DFT results

formula & space group & functional & result \\
\hline
MoAgTlO$_4$ & P2$_1$/m & HSE06 & calculated energy band gap 3.6 eV \\
AlAg$_5$Ca$_6$ & Immm & r²SCAN & electronic DOS at the Fermi energy 0.64 per eV per atom \\
C$_7$H$_2$Ag$_2$O$_6$ & C2/c & r2SCAN+rVV10 & 44 component of the elastic stiffness tensor in Voigt notation 25.9 GPa; 55 component of the elastic stiffness tensor in Voigt notation 35.3 GPa; 66 component of the elastic stiffness tensor in Voigt notation 23.3 GPa; 15 component of the elastic stiffness tensor in Voigt notation -24.9 GPa; 25 component of the elastic stiffness tensor in Voigt notation -27.9 GPa; 35 component of the elastic stiffness tensor in Voigt notation -27.2 GPa \\
CoNb$_2$Si$_2$ & C2/m & r²SCAN & ω$_p$ 1.86 eV; RMS Fermi velocity 2.58 ×10⁵ m/s; figure of merit ρ$_{0λ}$ 38.8 ×10⁻¹⁶ Ω m²; smallest intraband plasma frequency 1.63 eV; ħω_p (max) 2.17 eV; figure of merit ρλ along the optimal transport axis 28.8 ×10⁻¹⁶ Ω m² \\
C$_2$H$_8$CaN$_8$O$_6$ & C2/c & r2SCAN+rVV10 & VB1–VB2 splitting 0.00 eV \\
Ti10Al3Sb3 & P-62m & r²SCAN & 11 component of the elastic stiffness tensor in Voigt notation 211 GPa; 12 component of the elastic stiffness tensor in Voigt notation 116 GPa; 13 component of the elastic stiffness tensor in Voigt notation 50.4 GPa; 33 component of the elastic stiffness tensor in Voigt notation 229 GPa; 44 component of the elastic stiffness tensor in Voigt notation 62.8 GPa \\
Ti12PdIn3 & P4/mmm & r²SCAN & main component V$_{zz}$ of the EFG tensor at Pd 1.36 ×10²¹ V/m²; quadrupole asymmetry parameter for palladium 0.00; absolute value of the nuclear quadrupole coupling constant of palladium 21.7 MHz; highest ν$_{NQR}$(Pd) 6.50 MHz \\
Ag$_2$Co$_2$La$_7$ & Imm2 & r²SCAN & unscreened Drude plasma energy 1.96 eV; smallest principal Drude plasma energy ħω_p 1.45 eV; energy of the lowest plasmon mode 10.67 eV; negative of the ratio of the real to the imaginary part of the permittivity at 633 nm 0.42; solar energy absorption of an opaque layer 35 %; visible light transmission (VLT) through a 10 nm film 24 % \\
GaAu$_4$Sr$_2$Ge$_3$ & P-4m2 & r²SCAN & calculated E$_g$^SOC 0.00 eV \\
Rb$_2$HPO$_4$ & P2$_1$ & r²SCAN & effective electron mass at 15° to the a* axis 0.51 mₑ; effective mass of electrons in the plane perpendicular to that direction 0.48 mₑ \\
Rh$_5$NiCr$_6$ & Immm & r²SCAN & electronic DOS at the Fermi energy 1.04 per eV per atom \\
SnZn$_2$Ag$_8$ & P2/m & r²SCAN & average volume of silver atoms by Bader partitioning 18.5 Å^3; average volume of zinc atoms by Bader partitioning 14.3 Å^3; average volume of tin atoms by Bader partitioning 21.9 Å^3 \\
Tl$_3$Fr$_2$F$_5$ & C2/m & r²SCAN & hole effective mass at 15° from the a* axis 1.6 mₑ; b-axis hole effective mass 1.7 mₑ; effective hole mass along a direction tilted 15° from the c axis 12 mₑ \\
MoRhPdPt & P4mm & r²SCAN & E$_{form}$ -0.2 eV per atom \\
Ca3Pd2Ge4 & C2/m & r²SCAN & ω$_p$ 3.34 eV; RMS Fermi velocity 4.61 ×10⁵ m/s; figure of merit ρ$_{0λ}$ 22.3 ×10⁻¹⁶ Ω m²; smallest intraband plasma frequency 2.38 eV; ħω_p (max) 4.27 eV; figure of merit ρλ along the optimal transport axis 15.0 ×10⁻¹⁶ Ω m² \\
Bi$_{12}$InPt$_4$ & Im-3 & r2SCAN+rVV10 & elastic shear modulus 22.0 GPa; Young's modulus (Y) 60.3 GPa; Poisson's ratio 0.37; density 11.7 g/cm³; bulk modulus −V(∂P/∂V) 77.5 GPa; elastic anisotropy index Aᵁ 0.70 \\
Al$_9$CaSr$_4$ & R-3m & r²SCAN & mean imaginary part of the interband dielectric function from 800 to 2500 nm 33 \\
AuPt$_2$PdSc$_4$ & R-3m & r²SCAN & average Bader charge of Sc 1.66 e; average Bader charge of Pd -1.29 e; average Bader charge of Pt -1.92 e; average Bader charge of Au -1.51 e \\
CuPt$_4$CoFe$_2$ & P4mm & r²SCAN & bulk modulus K 220 GPa \\
AuNi$_2$Si$_4$ & R-3m & r²SCAN & ω$_p$ 5.67 eV; RMS Fermi velocity 9.34 ×10⁵ m/s; figure of merit ρ$_{0λ}$ 14.8 ×10⁻¹⁶ Ω m²; smallest intraband plasma frequency 3.19 eV; ħω_p (max) 6.56 eV; figure of merit ρλ along the optimal transport axis 11.1 ×10⁻¹⁶ Ω m² \\
FeRh2Ir & I4/mmm & r²SCAN & ρλ figure of merit along the worst transport axis 20.3 ×10⁻¹⁶ Ω m² \\
ScY$_4$Te$_5$ & I4/mmm & r2SCAN+rVV10 & 11 component of the elastic stiffness tensor in Voigt notation 102 GPa; 12 component of the elastic stiffness tensor in Voigt notation 59.0 GPa; 13 component of the elastic stiffness tensor in Voigt notation 49.4 GPa; 33 component of the elastic stiffness tensor in Voigt notation 86.7 GPa; 44 component of the elastic stiffness tensor in Voigt notation 19.7 GPa; 66 component of the elastic stiffness tensor in Voigt notation 81.0 GPa \\
Ga$_3$Ir$_2$Sc$_3$ & P-62m & r²SCAN & average volume of scandium atoms by Bader partitioning 10.5 Å^3; average volume of iridium atoms by Bader partitioning 24.7 Å^3; average volume of gallium atoms by Bader partitioning 20.6 Å^3 \\
LaUO$_2$CN$_2$ & Cm & r²SCAN & average Bader charge of La 2.11 e; average Bader charge of U 2.20 e; average Bader charge of C 1.70 e; average Bader charge of O -1.37 e; average Bader charge of N -1.63 e \\